Compound & System & Method & Theoretical E$_g$ [eV] \\
\hline
Ta$_8$Rh & (110)-oriented film, ≈14 Å thick, Ta → Nb substitution at the outermost Ta sites & HSE06 & 0.00 \\